Si(100)-(2×1), with one H on each dimer atom, carrying the product of Mo(CO)6 → Mo(CO)5* + CO, reaction Mo(CO)5* + H2 → Mo(CO)4(H2)* + CO, A = 1.18 nm² per cell by optB88-vdW//r2SCAN+rVV10 (remark: not checked against measurements) -> E(adsorbed products) − E(separated reactants) 1.02 eV, reaction energy from the separated reactants to the separated products 1.16 eV, by-product desorption energy 0.14 eV
OH-terminated amorphous SiO₂ (4.1 OH nm⁻²), reaction O-[C5H13O2Si]* + Hf(MeCp)2Me(OMe) → O-Hf(MeCp)2(OMe)* + [C5H13O2Si]Me (Hf(MeCp)2Me(OMe) = methoxo(methyl)bis(methylcyclopentadienyl)hafnium) at a full inhibitor layer of trimethoxy(propyl)silane (bound by Si(nPr)(OMe)3 + H* → SiC5H13O2* + CH4O; 2.8 per nm²), less one molecule per cell,, A = 1.45 nm² per cell by rev-vdW-DF2//r2SCAN+rVV10 (remark: not checked against measurements; a spectator ligand has slipped on or left its metal; one patch of a glass that a learned potential made; the slab has a lower form) -> E(adsorbed products) − E(separated reactants) 0.39 eV